Simulation summary

crystal; system; theory; remark; result
amorphous HfO2 surface bearing 6.7 OH groups per nm²; "reaction Hf(NMe2)4 → HfC8H24N4(H)* (in which the surface's O-H bond parts, with what it took from the surface in brackets; Hf(NMe2)4 = tetrakis(dimethylamido)hafnium) at a full inhibitor layer of CF3COOH (bound by CF3COOH + OH* → C2O2F3* + H2O; 4.2 per nm²), less one molecule per cell,, at a gas pressure of 10 Pa, in a 1.19 nm² simulation cell"; transition-state theory on optB88-vdW//r2SCAN+rVV10; "not checked against measurements; from a constrained structure, not a true saddle; one patch of a glass that a learned potential made; the product can fall back, so it assumes a further step that takes 1 s; with estimated vibrations"; "log10(net TOF / s⁻¹) at 150 °C, without competing reactions -4.4; log10(net TOF / s⁻¹) at 250 °C, without competing reactions -7.5; log10(net TOF / s⁻¹) at 350 °C, without competing reactions -9.6"
bare Ru(0001) surface; "reaction AcOH → C2H3O2* + H* (by C-H scission; AcOH = acetic acid), at a gas pressure of 10 Pa, in a 1.01 nm² simulation cell"; transition-state theory on rev-vdW-DF2//r2SCAN+rVV10; "this method missed its lab check on sticking probabilities; assumes that the H is carried off"; "log10(net TOF / s⁻¹) at 150 °C, without competing reactions 4.3; log10(net TOF / s⁻¹) at 250 °C, without competing reactions 3.5; log10(net TOF / s⁻¹) at 350 °C, without competing reactions 2.8; log10(net TOF / s⁻¹) at 450 °C, without competing reactions 2.3"
amorphous SiO2 surface bearing 4.1 OH groups per nm²; "reaction O-[C3H9Si]* + Ru(EtCp)(dmpd) → O-Ru(EtCp)* + [C3H9Si]dmpd (Ru(EtCp)(dmpd) = (2,4-dimethylpentadienyl)(ethylcyclopentadienyl)ruthenium) at a full inhibitor layer of (dimethylamino)trimethylsilane (bound by SiMe3(NMe2) + H* → SiC3H9* + C2H7N; 2.8 per nm²), less one molecule per cell,, at a gas pressure of 10 Pa, in a 1.45 nm² simulation cell"; transition-state theory on r2SCAN+rVV10; "not checked against measurements; a higher saddle may lie on the way; from a constrained structure, not a true saddle; one patch of a glass that a learned potential made; the separated products may be too high; the slab has a lower form; with estimated vibrations"; "log10(net TOF / s⁻¹) at 150 °C, without competing reactions -32.4; log10(net TOF / s⁻¹) at 250 °C, without competing reactions -25.7; log10(net TOF / s⁻¹) at 350 °C, without competing reactions -21.2"
bare Mo(110) surface; reaction MoO2Cl2 → MoOCl* + O* + Cl* (in which further bonds part too), at a gas pressure of 10 Pa, in a 1.12 nm² simulation cell; transition-state theory on rev-vdW-DF2//r2SCAN+rVV10; "this method missed its lab check on sticking probabilities; a higher saddle may lie on the way; a lower path may exist; a structure isn't fully relaxed; other bonds change too; the adsorbed molecule has a nearly broken bond; with estimated vibrations"; "log10(net TOF / s⁻¹) at 150 °C, without competing reactions 4.3; log10(net TOF / s⁻¹) at 250 °C, without competing reactions 4.2; log10(net TOF / s⁻¹) at 350 °C, without competing reactions 4.2; log10(net TOF / s⁻¹) at 450 °C, without competing reactions 4.1"
bare Pt(111) surface; "reaction [C4H9S]* + HfCl4 → Cl* + [C4H9S]HfCl3 at a full inhibitor layer of butanethiol (bound by BuSH → C4H9S* + ½ H2; 5.4 per nm²), less one molecule per cell,, at a gas pressure of 10 Pa, in a 1.67 nm² simulation cell"; transition-state theory on r2SCAN+rVV10; "not checked against measurements; no saddle was found; the products lie above the transition state; with estimated vibrations"; "log10(net TOF / s⁻¹) at 150 °C, without competing reactions -7.7; log10(net TOF / s⁻¹) at 250 °C, without competing reactions -5.0; log10(net TOF / s⁻¹) at 350 °C, without competing reactions -3.2"
wz-CoO(0001) with 5.7 bridging OH nm⁻², as a model of the native oxide on cobalt; reaction aniline → NHPh* + H* (by N-H scission), at a gas pressure of 10 Pa, in a 1.40 nm² simulation cell; transition-state theory on HSE06-D3(BJ)//r2SCAN+rVV10; "r2SCAN+rVV10 missed its lab check on sticking probabilities; a lower path may exist; includes a rearrangement of the surface; the product can fall back, so it assumes a further step that takes 1 s; with estimated vibrations"; "log10(net TOF / s⁻¹) at 150 °C, without competing reactions -6.2; log10(net TOF / s⁻¹) at 250 °C, without competing reactions -5.5; log10(net TOF / s⁻¹) at 350 °C, without competing reactions -6.7; log10(net TOF / s⁻¹) at 450 °C, without competing reactions -7.7"
bare W(110); "reaction HfCl4 → HfCl3* + Cl* at a full inhibitor layer of benzaldehyde (bound by benzaldehyde → C7H5O* + ½ H2; 2.0 per nm²), 1.48 nm² cell, gas at 10 Pa"; transition-state theory on r2SCAN+rVV10; "not checked against measurements; from a constrained structure, not a true saddle; the inhibitors move aside, over an unknown barrier; the product can fall back, so it assumes a further step that takes 1 s; with estimated vibrations"; "log10(net TOF / s⁻¹) at 150 °C, without competing reactions 0.6; log10(net TOF / s⁻¹) at 250 °C, without competing reactions 0.5; log10(net TOF / s⁻¹) at 350 °C, without competing reactions -1.1"
amorphous Si3N4 surface with 4.3 NH2 nm⁻² and 4.3 NH nm⁻²; "reaction C3H7Cl2Si* + H* → C3H8 + Cl2Si* at a full inhibitor layer of trichloro(propyl)silane (bound by Si(nPr)Cl3 + H* → SiC3H7Cl2* + HCl; 2.6 per nm²), slab cell with a surface area of 1.16 nm²"; transition-state theory on rev-vdW-DF2//r2SCAN+rVV10; "r2SCAN+rVV10 missed its lab check on layers' densities and losses; its edge-sharing tetrahedra may be unusually reactive; one patch of a glass that a learned potential made; the loss may only thin the layer; the slab has a lower form; with estimated vibrations"; "log10(net TOF / s⁻¹) at 150 °C, without competing reactions -23.5; log10(net TOF / s⁻¹) at 250 °C, without competing reactions -16.5; log10(net TOF / s⁻¹) at 350 °C, without competing reactions -11.7; log10(net TOF / s⁻¹) at 450 °C, without competing reactions -8.2"
Si(110):H with one Si–H bond per top-layer atom; reaction Si-H* + GeH4 → Si-GeH3* + H2, at a gas pressure of 10 Pa, in a 1.25 nm² simulation cell; transition-state theory on r2SCAN+rVV10; "this method missed its lab check on sticking probabilities; an upper limit"; "log10(net TOF / s⁻¹) at 150 °C, without competing reactions -24.6; log10(net TOF / s⁻¹) at 250 °C, without competing reactions -19.4; log10(net TOF / s⁻¹) at 350 °C, without competing reactions -15.9; log10(net TOF / s⁻¹) at 450 °C, without competing reactions -13.4"
amorphous WO3 slab with a surface OH density of 4.1 per nm², modeling the native oxide on tungsten; reaction O-H* + MoF6 → O-MoF5* + HF, at a gas pressure of 10 Pa, in a 1.46 nm² simulation cell; transition-state theory on optB88-vdW//r2SCAN+rVV10; "r2SCAN+rVV10 missed its lab check on sticking probabilities; an upper limit; one patch of a glass that a learned potential made; with estimated vibrations"; "log10(net TOF / s⁻¹) at 150 °C, without competing reactions -5.1; log10(net TOF / s⁻¹) at 250 °C, without competing reactions -4.2; log10(net TOF / s⁻¹) at 350 °C, without competing reactions -3.6; log10(net TOF / s⁻¹) at 450 °C, without competing reactions -3.2"
bare Cu(111) surface; "reaction C4H9S* → C4H9* + S* at a full inhibitor layer of butanethiol (bound by BuSH → C4H9S* + ½ H2; 6.1 per nm²), slab cell with a surface area of 1.48 nm²"; transition-state theory on r2SCAN+rVV10; "this method missed its lab check on layers' densities and losses; the product can fall back, so it assumes a further step that takes 1 s; the products may lie far above their lowest places"; "log10(net TOF / s⁻¹) at 150 °C, without competing reactions -16.6; log10(net TOF / s⁻¹) at 250 °C, without competing reactions -13.4; log10(net TOF / s⁻¹) at 350 °C, without competing reactions -11.3; log10(net TOF / s⁻¹) at 450 °C, without competing reactions -9.7"
hydroxylated monoclinic ZrO2(-111), with 4.5 bridging OH per nm²; "reaction [C5H7O2]* + Hf(NMe2)4 → NMe2* + [C5H7O2]Hf(NMe2)3* (Hf(NMe2)4 = tetrakis(dimethylamido)hafnium) at a full inhibitor layer of acetylacetone (enol) (bound by Hacac + OH* → C5H7O2* + H2O; 3.0 per nm²), 1.33 nm² cell, gas at 10 Pa"; transition-state theory on HSE06-D3(BJ)//r2SCAN+rVV10; "not checked against measurements; from a constrained structure, not a true saddle; the final products' energy is unknown; with estimated vibrations"; "log10(net TOF / s⁻¹) at 150 °C, without competing reactions -51.1; log10(net TOF / s⁻¹) at 250 °C, without competing reactions -42.9; log10(net TOF / s⁻¹) at 350 °C, without competing reactions -37.3"
bare Ge(100) in the p(2×2) buckled-dimer reconstruction; reaction B2H6 → B2H5* + H*, at a gas pressure of 10 Pa, in a 1.28 nm² simulation cell; transition-state theory on rev-vdW-DF2//r2SCAN+rVV10; "this method missed its lab check on sticking probabilities; a lower path may exist; other bonds change too; the product can fall back, so it assumes a further step that takes 1 s"; "log10(net TOF / s⁻¹) at 150 °C, without competing reactions -1.7; log10(net TOF / s⁻¹) at 250 °C, without competing reactions -2.7; log10(net TOF / s⁻¹) at 350 °C, without competing reactions -4.1; log10(net TOF / s⁻¹) at 450 °C, without competing reactions -5.0"
bare (100) face of TiN; reaction pyridine → C5H4N* + H* (by C-H scission, with the H going to the surface's N), at a gas pressure of 10 Pa, in a 1.16 nm² simulation cell; transition-state theory on optB88-vdW//r2SCAN+rVV10; "r2SCAN+rVV10 missed its lab check on sticking probabilities; its electronic state is in doubt; the product can fall back, so it assumes a further step that takes 1 s; with estimated vibrations"; "log10(net TOF / s⁻¹) at 150 °C, without competing reactions -11.8; log10(net TOF / s⁻¹) at 250 °C, without competing reactions -12.0; log10(net TOF / s⁻¹) at 350 °C, without competing reactions -12.2; log10(net TOF / s⁻¹) at 450 °C, without competing reactions -12.2"
bare Co(0001) surface; "reaction [C4H9S]* + HfCl4 → Cl* + [C4H9S]HfCl3 at a full inhibitor layer of butanethiol (bound by BuSH → C4H9S* + ½ H2; 6.1 per nm²), less one molecule per cell,, at a gas pressure of 10 Pa, in a 1.47 nm² simulation cell"; transition-state theory on rev-vdW-DF2//r2SCAN+rVV10; "not checked against measurements; from a constrained structure, not a true saddle; the products lie above the transition state; the separated products may be too high; the top may be a constrained point on the way into the layer; with estimated vibrations"; "log10(net TOF / s⁻¹) at 150 °C, without competing reactions -10.4; log10(net TOF / s⁻¹) at 250 °C, without competing reactions -7.2; log10(net TOF / s⁻¹) at 350 °C, without competing reactions -5.1"
amorphous Al2O3 surface bearing 7.2 OH groups per nm²; "reaction [C2H3O2]* + AlMe3 → Me* + [C2H3O2]AlMe2* (AlMe3 = trimethylaluminium) at a full inhibitor layer of acetic acid (bound by AcOH + OH* → C2H3O2* + H2O; 5.4 per nm²), at a gas pressure of 10 Pa, in a 1.11 nm² simulation cell"; transition-state theory on HSE06-D3(BJ)//r2SCAN+rVV10; "not checked against measurements; from a constrained structure, not a true saddle; one patch of a glass that a learned potential made; the product can fall back, so it assumes a further step that takes 1 s; the reference layer relaxed to a lower form; the slab has a lower form; with estimated vibrations"; "log10(net TOF / s⁻¹) at 150 °C, without competing reactions -18.7; log10(net TOF / s⁻¹) at 250 °C, without competing reactions -17.6; log10(net TOF / s⁻¹) at 350 °C, without competing reactions -17.1"
Cu2O(100) with 5.6 bridging OH/nm² (model of native copper oxide); "reaction [C5H7O2]* + Hf(NMe2)4 → NMe2* + [C5H7O2]Hf(NMe2)3* (Hf(NMe2)4 = tetrakis(dimethylamido)hafnium) at a full inhibitor layer of acetylacetone (enol) (bound by Hacac + OH* → C5H7O2* + H2O; 2.8 per nm²), at a gas pressure of 10 Pa, in a 1.43 nm² simulation cell"; transition-state theory on rev-vdW-DF2//r2SCAN+rVV10; "not checked against measurements; a surface atom is drawn up, over an unknown barrier; from a constrained structure, not a true saddle; in the adsorbed product the ligand only bridges to the surface; the product can fall back, so it assumes a further step that takes 1 s; with estimated vibrations"; "log10(net TOF / s⁻¹) at 150 °C, without competing reactions -22.9; log10(net TOF / s⁻¹) at 250 °C, without competing reactions -21.1; log10(net TOF / s⁻¹) at 350 °C, without competing reactions -20.6"
amorphous Si2N2O with 1.7 NH2, 3.4 OH and 3.4 NH per nm²; "reaction O-H* + Ru(tmm)(CO)3 → O-Ru(CO)3(tmm·H)* (Ru(tmm)(CO)3 = tricarbonyl(trimethylenemethane)ruthenium) at a full inhibitor layer of (dimethylamino)trimethylsilane (bound by SiMe3(NMe2) + H* → SiC3H9* + C2H7N; 2.5 per nm²), 1.18 nm² cell, gas at 10 Pa"; transition-state theory on HSE06-D3(BJ)//r2SCAN+rVV10; "not checked against measurements; from a constrained structure, not a true saddle; its edge-sharing tetrahedra may be unusually reactive; one patch of a glass that a learned potential made; the final products' energy is unknown; the slab has a lower form; with estimated vibrations"; "log10(net TOF / s⁻¹) at 150 °C, without competing reactions -42.4; log10(net TOF / s⁻¹) at 250 °C, without competing reactions -34.5; log10(net TOF / s⁻¹) at 350 °C, without competing reactions -29.0"